Simulation summary

1. ZrCuSiP in P4/nmm, at the r2SCAN equilibrium geometry: r2SCAN+SOC + Boltzmann transport with a constant mean free path (remark: the same calculation in r2SCAN missed its lab check; a component's sign depends on the scattering that is assumed; so anisotropic that a polycrystal's value can lie far from the mean) normal Hall coefficient at 295 K (low field along a, negative for n-type conduction) -12.2 ×10⁻¹⁰ m³/C, weak-field ordinary Hall constant at 295 K for a c-axis field (positive if hole-like) -0.780 ×10⁻¹⁰ m³/C, ordinary Hall coefficient R0 in the weak-field limit at 295 K, averaged over directions (negative for electron-like carriers) -8.38 ×10⁻¹⁰ m³/C
2. LuOs₂ in P6₃/mmc, at the r2SCAN equilibrium geometry: r2SCAN + Boltzmann transport with a constant mean free path (remark: this method missed its lab check; a component's sign depends on the scattering that is assumed; so anisotropic that a polycrystal's value can lie far from the mean) normal Hall coefficient at 295 K (low field along a, negative for n-type conduction) 1.23 ×10⁻¹⁰ m³/C, weak-field ordinary Hall constant at 295 K for a c-axis field (positive if hole-like) 1.73 ×10⁻¹⁰ m³/C, ordinary Hall coefficient R0 in the weak-field limit at 295 K, averaged over directions (negative for electron-like carriers) 1.40 ×10⁻¹⁰ m³/C
3. SrAg₄Sb₂ in R3̄m, at the r2SCAN equilibrium geometry: r2SCAN+SOC + Boltzmann transport with a constant relaxation time (remark: the same calculation in r2SCAN missed its lab check on Hall coefficients for a constant mean free path; the mean Hall coefficient's sign depends on the scattering that is assumed) normal Hall coefficient at 295 K (low field along a, negative for n-type conduction) -26.9 ×10⁻¹⁰ m³/C, weak-field ordinary Hall constant at 295 K for a c-axis field (positive if hole-like) 45.2 ×10⁻¹⁰ m³/C, ordinary Hall coefficient R0 in the weak-field limit at 295 K, averaged over directions (negative for electron-like carriers) -2.84 ×10⁻¹⁰ m³/C
4. YNiIn in P6̄2m, at the r2SCAN equilibrium geometry: HSE06 + Boltzmann transport with a constant relaxation time (remark: the same calculation in r2SCAN missed its lab check on Hall coefficients for a constant mean free path; so anisotropic that a polycrystal's value can lie far from the mean) normal Hall coefficient at 295 K (low field along a, negative for n-type conduction) 1.56 ×10⁻¹⁰ m³/C, weak-field ordinary Hall constant at 295 K for a c-axis field (positive if hole-like) 10.7 ×10⁻¹⁰ m³/C, ordinary Hall coefficient R0 in the weak-field limit at 295 K, averaged over directions (negative for electron-like carriers) 4.59 ×10⁻¹⁰ m³/C
5. BaMg₂Ge₂ in I4/mmm, at the r2SCAN equilibrium geometry: r2SCAN+SOC + Boltzmann transport with a constant relaxation time (remark: the same calculation in r2SCAN missed its lab check on Hall coefficients for a constant mean free path; the mean Hall coefficient's sign depends on the scattering that is assumed) normal Hall coefficient at 295 K (low field along a, negative for n-type conduction) 12.9 ×10⁻¹⁰ m³/C, weak-field ordinary Hall constant at 295 K for a c-axis field (positive if hole-like) 14.8 ×10⁻¹⁰ m³/C, ordinary Hall coefficient R0 in the weak-field limit at 295 K, averaged over directions (negative for electron-like carriers) 13.5 ×10⁻¹⁰ m³/C
6. BaIn in Cmcm, structure optimized with r2SCAN, axes chosen so that b > a > c: HSE06 + Boltzmann transport with a constant relaxation time (remark: the same calculation in r2SCAN missed its lab check on Hall coefficients for a constant mean free path; the mean Hall coefficient's sign depends on the scattering that is assumed) normal Hall coefficient at 295 K (low field along a, negative for n-type conduction) -13.1 ×10⁻¹⁰ m³/C, weak-field ordinary Hall coefficient at 295 K with the magnetic field along the b axis -0.567 ×10⁻¹⁰ m³/C, weak-field ordinary Hall constant at 295 K for a c-axis field (positive if hole-like) -19.2 ×10⁻¹⁰ m³/C, ordinary Hall coefficient R0 in the weak-field limit at 295 K, averaged over directions (negative for electron-like carriers) -11.0 ×10⁻¹⁰ m³/C
7. Hf₄CuSi₄ in C2/m, r2SCAN-relaxed structure, b < c < a: r2SCAN+SOC + Boltzmann transport with a constant relaxation time (remark: the same calculation in r2SCAN missed its lab check on Hall coefficients for a constant mean free path) ordinary Hall coefficient R0 in the weak-field limit at 295 K, averaged over directions (negative for electron-like carriers) 7.68 ×10⁻¹⁰ m³/C
8. PdCu₄ in P4₂/m, at the r2SCAN equilibrium geometry: PBEsol + Boltzmann transport with a constant relaxation time (remark: the same calculation in r2SCAN missed its lab check on Hall coefficients for a constant mean free path) normal Hall coefficient at 295 K (low field along a, negative for n-type conduction) -1.29 ×10⁻¹⁰ m³/C, weak-field ordinary Hall constant at 295 K for a c-axis field (positive if hole-like) 0.417 ×10⁻¹⁰ m³/C, ordinary Hall coefficient R0 in the weak-field limit at 295 K, averaged over directions (negative for electron-like carriers) -0.718 ×10⁻¹⁰ m³/C
9. Li₇Sn₂ in Cmmm, structure optimized with r2SCAN, axes chosen so that b > a > c: HSE06 + Boltzmann transport with a constant relaxation time (remark: the same calculation in r2SCAN missed its lab check on Hall coefficients for a constant mean free path; a component's sign depends on the scattering that is assumed; so anisotropic that a polycrystal's value can lie far from the mean) normal Hall coefficient at 295 K (low field along a, negative for n-type conduction) -6.25 ×10⁻¹⁰ m³/C, weak-field ordinary Hall coefficient at 295 K with the magnetic field along the b axis 1.34 ×10⁻¹⁰ m³/C, weak-field ordinary Hall constant at 295 K for a c-axis field (positive if hole-like) -15.7 ×10⁻¹⁰ m³/C, ordinary Hall coefficient R0 in the weak-field limit at 295 K, averaged over directions (negative for electron-like carriers) -6.88 ×10⁻¹⁰ m³/C
10. HfGe₂ in Cmcm, structure optimized with r2SCAN, axes chosen so that b > a > c: LAK + Boltzmann transport with a constant relaxation time (remark: the same calculation in r2SCAN missed its lab check on Hall coefficients for a constant mean free path; so anisotropic that a polycrystal's value can lie far from the mean) normal Hall coefficient at 295 K (low field along a, negative for n-type conduction) -23.2 ×10⁻¹⁰ m³/C, weak-field ordinary Hall coefficient at 295 K with the magnetic field along the b axis -4.46 ×10⁻¹⁰ m³/C, weak-field ordinary Hall constant at 295 K for a c-axis field (positive if hole-like) -27.0 ×10⁻¹⁰ m³/C, ordinary Hall coefficient R0 in the weak-field limit at 295 K, averaged over directions (negative for electron-like carriers) -18.2 ×10⁻¹⁰ m³/C
11. Heusler LuCu2In in Fm-3m, r2SCAN structure: HSE06 + Boltzmann transport with a constant relaxation time (remark: the same calculation in r2SCAN missed its lab check on Hall coefficients for a constant mean free path; the mean Hall coefficient's sign depends on the scattering that is assumed) ordinary Hall coefficient R0 in the weak-field limit at 295 K (negative for electron-like carriers) -0.609 ×10⁻¹⁰ m³/C
12. AgBiO₃ in R3̄, at the r2SCAN equilibrium geometry: PBEsol + Boltzmann transport with a constant relaxation time (remark: the same calculation in r2SCAN missed its lab check on Hall coefficients for a constant mean free path) normal Hall coefficient at 295 K (low field along a, negative for n-type conduction) -133 ×10⁻¹⁰ m³/C, weak-field ordinary Hall constant at 295 K for a c-axis field (positive if hole-like) -164 ×10⁻¹⁰ m³/C, ordinary Hall coefficient R0 in the weak-field limit at 295 K, averaged over directions (negative for electron-like carriers) -143 ×10⁻¹⁰ m³/C